Computed values

| formula | functional | remark | result |
|---|---|---|---|
| glassy As19Ge9Se18Te54 | r2SCAN with HSE06's shift | a learned potential made the glass; this method failed a lab check: Tauc gap, between like materials | theoretical Tauc gap energy ET 0.796 eV |
| amorphous Ge38La31Nb31 oxide | r2SCAN with HSE06's shift | a learned potential made the glass | theoretical Tauc gap energy ET 4.857 eV; refractive index at a wavelength of 633 nm 1.933 |
| glassy Se0.6Ge0.3Sb0.1 | r2SCAN with HSE06's shift | a learned potential made the glass; this method failed a lab check: Tauc gap, between like materials | theoretical Tauc gap energy ET 1.344 eV |
| glassy SiCaAlOxNy (Si:Ca:Al = 53:27:20, O:N = 77:23) | r2SCAN with HSE06's shift | a learned potential made the glass | theoretical Tauc gap energy ET 5.474 eV; refractive index at a wavelength of 633 nm 1.713 |
| amorphous Si95Mg5 oxynitride with 95% N | r2SCAN with HSE06's shift | a learned potential made the glass | theoretical Tauc gap energy ET 4.484 eV; refractive index at a wavelength of 633 nm 2.004 |
| amorphous La56Ba44 oxide | r2SCAN with HSE06's shift | a learned potential made the glass | theoretical Tauc gap energy ET 4.238 eV; refractive index at a wavelength of 633 nm 2.004 |
| amorphous Si59Al36P5 oxide | r2SCAN with HSE06's shift | a learned potential made the glass | theoretical Tauc gap energy ET 6.451 eV; refractive index at a wavelength of 633 nm 1.522 |
| glassy Ge14Sb9Se6Te71 | r2SCAN with HSE06's shift | a learned potential made the glass; this method failed a lab check: Tauc gap, between like materials | theoretical Tauc gap energy ET 0.618 eV |
| amorphous Ge14Sb14Se72 | r2SCAN with HSE06's shift | a learned potential made the glass; this method failed a lab check: Tauc gap, between like materials | theoretical Tauc gap energy ET 1.627 eV |
| amorphous Si59Mg41 oxide | r2SCAN with HSE06's shift | a learned potential made the glass | theoretical Tauc gap energy ET 6.056 eV; refractive index at a wavelength of 633 nm 1.559 |
| glassy Sn0.8In0.2O1.9 | r2SCAN with HSE06's shift | a learned potential made the glass | theoretical Tauc gap energy ET 2.131 eV; refractive index at a wavelength of 633 nm 2.091 |
| glassy Ge16S7Sb48Se29 | r2SCAN with HSE06's shift | a learned potential made the glass; this method failed a lab check: Tauc gap, between like materials | theoretical Tauc gap energy ET 0.532 eV |
| glassy Si0.75Zr0.16Mg0.09O1.91 | r2SCAN with HSE06's shift | a learned potential made the glass | theoretical Tauc gap energy ET 5.737 eV; refractive index at a wavelength of 633 nm 1.583 |
| glassy Zr0.91Y0.09O1.955 | r2SCAN with HSE06's shift | a learned potential made the glass | theoretical Tauc gap energy ET 5.088 eV; refractive index at a wavelength of 633 nm 2.192 |
| glassy Sb0.5Te0.5 | r2SCAN with HSE06's shift | a learned potential made the glass; this method failed a lab check: Tauc gap, between like materials | theoretical Tauc gap energy ET 0.591 eV |
| amorphous Ge34S55Te11 | r2SCAN with HSE06's shift | a learned potential made the glass; this method failed a lab check: Tauc gap, between like materials | theoretical Tauc gap energy ET 1.710 eV |
| glassy Ge40S23Sb13Se24 | r2SCAN with HSE06's shift | a learned potential made the glass; this method failed a lab check: Tauc gap, between like materials | theoretical Tauc gap energy ET 0.924 eV |
| glassy Hf0.51Al0.33Ta0.16O1.915 | r2SCAN with HSE06's shift | a learned potential made the glass | theoretical Tauc gap energy ET 5.088 eV; refractive index at a wavelength of 633 nm 1.981 |
| glassy Ge23Se11Te66 | r2SCAN with HSE06's shift | a learned potential made the glass; this method failed a lab check: Tauc gap, between like materials | theoretical Tauc gap energy ET 0.640 eV |
| glassy As11Ge16Se73 | r2SCAN with HSE06's shift | a learned potential made the glass; this method failed a lab check: Tauc gap, between like materials | theoretical Tauc gap energy ET 1.639 eV |
| glassy Ga13Sb47Te40 | r2SCAN with HSE06's shift | a learned potential made the glass; this method failed a lab check: Tauc gap, between like materials | theoretical Tauc gap energy ET 0.400 eV |
| amorphous Al47Lu24Hf17Sc12 oxide | r2SCAN with HSE06's shift | a learned potential made the glass | theoretical Tauc gap energy ET 5.690 eV; refractive index at a wavelength of 633 nm 1.901 |
| amorphous Si79P21 oxide | r2SCAN with HSE06's shift | a learned potential made the glass | theoretical Tauc gap energy ET 7.885 eV; refractive index at a wavelength of 633 nm 1.495 |
| amorphous Ti61Y23Mg16 oxide | r2SCAN with HSE06's shift | a learned potential made the glass | theoretical Tauc gap energy ET 4.280 eV; refractive index at a wavelength of 633 nm 2.171 |
| amorphous Sb24Ge10Se66 | r2SCAN with HSE06's shift | a learned potential made the glass; this method failed a lab check: Tauc gap, between like materials | theoretical Tauc gap energy ET 1.467 eV |
| glassy La0.72Si0.28O1.64 | r2SCAN with HSE06's shift | a learned potential made the glass | theoretical Tauc gap energy ET 5.485 eV; refractive index at a wavelength of 633 nm 1.940 |
| amorphous Al80Zr20 oxide | r2SCAN with HSE06's shift | a learned potential made the glass | theoretical Tauc gap energy ET 5.562 eV; refractive index at a wavelength of 633 nm 1.802 |
| glassy Al0.74Si0.18Y0.08O1.59 | r2SCAN with HSE06's shift | a learned potential made the glass | theoretical Tauc gap energy ET 6.086 eV; refractive index at a wavelength of 633 nm 1.672 |
| glassy Ti0.65Al0.35O1.825 | r2SCAN with HSE06's shift | a learned potential made the glass | theoretical Tauc gap energy ET 4.170 eV; refractive index at a wavelength of 633 nm 2.166 |
| glassy Hf0.52Y0.27Si0.21O1.865 | r2SCAN with HSE06's shift | a learned potential made the glass | theoretical Tauc gap energy ET 5.642 eV; refractive index at a wavelength of 633 nm 1.955 |
| glassy AlSiOxNy (Al:Si = 76:24, O:N = 77:23) | r2SCAN with HSE06's shift | a learned potential made the glass | theoretical Tauc gap energy ET 4.978 eV; refractive index at a wavelength of 633 nm 1.741 |
| glassy Al0.53Ti0.47O1.735 | r2SCAN with HSE06's shift | a learned potential made the glass | theoretical Tauc gap energy ET 4.201 eV; refractive index at a wavelength of 633 nm 2.041 |